bare W(110), reaction Ru(EtCp)2 → Ru(EtCp)* + EtCp* (Ru(EtCp)2 = bis(ethylcyclopentadienyl)ruthenium) at a full inhibitor layer of butylphosphonic acid (bound by BuPO3H2 → PC4H10O3* + ½ H2; 5.4 per nm²), 1.48 nm² cell; r2SCAN+rVV10 (remark: not checked against measurements; a surface atom is drawn up, over an unknown barrier; from a constrained structure, not a true saddle; its electronic state is in doubt); energy of the transition state with respect to the separated reactants 9.33 eV; barrier height measured from the adsorbed state 9.93 eV; change in transition-state energy on inhibition, inhibited minus uninhibited, most favourable site on each surface 12.75 eV
wurtzite-type ZnO, (0001) film, ε_xx = ε_yy = +1%; DFT-r2SCAN (remark: not checked against measurements); unit-cell parameter a 3.268 Å; lattice constant c 5.157 Å
SiH2I2(a) → SiH2I(a) + I(a) on Si-terminated t-MoSi2(112) predosed to a coverage of 12.1 O atoms/nm², cell cross-section 1.24 nm^2; harmonic transition-state theory on optB88-vdW//rev-vdW-DF2 (remark: the same calculation in rev-vdW-DF2 missed its lab check on clean surfaces' barriers; the surface itself rearranges; the layer has a lower arrangement that the search missed; the barrier may be too high, as the path starts above the reactants' lowest state; the layer rearranges into a higher form than its reference, and a lower one may exist; may include a further rebuilding of the surface); log10 k_fwd (s⁻¹) at 200 °C -30.0; log10 k_fwd (s⁻¹) at 300 °C -22.6; log10 k_fwd (s⁻¹) at 400 °C -17.3; log10(k_rev/s⁻¹) at 300 °C, per site at unit coverages -25.2
free-standing SnO2(100) (α-PbO2-type parent phase, Pbcn, No. 60, thickness of 4 cation layers), indices based on a 4.7 × 5.7 × 5.2 Å unit cell, bare surfaces; one-shot HSE06 on r2SCAN+rVV10 orbitals and geometries (remark: not checked against measurements); surface energy γ (mean of both faces) 1.80 J m-2; formation energy from the bulk rutile polymorph (P42/mnm) 900.0 meV per cation; total energy of the uncleaved crystal relative to that of bulk rutile (space group P42/mnm) 59.5 meV per cation
transition state for the gas-phase ligand-exchange reaction MoF6 + SiCl4 → MoClF5 + SiCl3F, singlet PES; ωB97X-D3(BJ); bond-breaking Mo···F distance 2.19 Å; MBO of the breaking Mo–F bond 0.33; bond-breaking Si···Cl distance 2.33 Å; MBO of the breaking Si–Cl bond 0.62; length of the forming Mo–Cl bond 2.49 Å; MBO(Mo···Cl) for the bond being formed 0.78
RhO(hfac)* dissociation to RhO* + hfac* on the (111) face of rhodium, hfac: hexafluoroacetylacetonate; r2SCAN+rVV10//rev-vdW-DF2 (remark: this method puts whole depositions too far uphill; the slab's lower magnetic state isn't used); ΔE of reaction with adsorbates at infinite separation 0.54 eV
one hydrogen atom introduced into the amorphous Mo2C structure, averaged over cells, excluding ZPE; RPBE on rescaled r2SCAN geometries (remark: not checked against measurements; a learned potential made the glass); solution energy per atom at the most stable site relative to H2 gas 0.02 eV
hydroxylated α-cristobalite SiO2(101) (single silanols, 4.9 OH/nm²), C atom (in a molecule with no bond to the surface; bonded to 3 H and O) of intact adsorbed SiMe3(OMe), areal coverage of 0.61 per square nanometer; r2SCAN+rVV10; C-H bond distance 1.09 Å; C-O bond distance 1.43 Å; height along the surface normal, measured from the adsorbate-free slab's topmost heavy atom 1.7 Å
α-quartz GeO2, interstitial H diffusion, path: the lowest for long-range travel, charge +1; DFT-PBEsol (remark: a rival form or path lies close; not checked against measurements); migration volume ΔV_m = ∂E_m/∂P -2.8 Å³; biaxial strain sensitivity of the activation energy for migration, (001) plane, tension positive 15 meV/%; lower limit over orientations of the slope of hopping barrier versus tensile strain, uniaxial loading along [100] -15 meV/%; maximum strain derivative of the migration barrier over orientations, uniaxial stress along [100] (tensile strain positive) 27 meV/%
gas-phase atomization of YS to Y + S; ωB97M-V//ωB97X-D3(BJ) (remark: not checked against measurements; an atom's spin-orbit lowering may be too small); bond dissociation energy at 0 K 5.13 eV
gas-phase ion-pair formation e⁻ + MoCl2(OMe) → MoCl(OMe)⁺ + Cl⁻ + e⁻; CCSD(T)//ωB97X-D3(BJ) (remark: not checked against measurements); minimum energy thermochemically required for the reaction at 0 K 8.03 eV
an isolated pair of neutral Sc and Re atoms, lowest electronic state found, spin-unrestricted; scalar-relativistic Hartree-Fock (remark: unlike r2SCAN's); excess of α over β electrons at an interatomic distance of 0.3 Å 0.00; excess of α over β electrons at an interatomic distance of 1.4 Å 2; excess of α over β electrons at an interatomic distance of 1.5 Å 2; excess of α over β electrons at an interatomic distance of 1.8 Å 4; excess of α over β electrons at an interatomic distance of 2 Å 4